DFT-r2SCAN predicts that chalcopyrite AgInS2 [I-42d] (gap: HSE06, wavelength: 589, thickness: 500) has a computed EP at the smallest direct gap of 1.73 eV.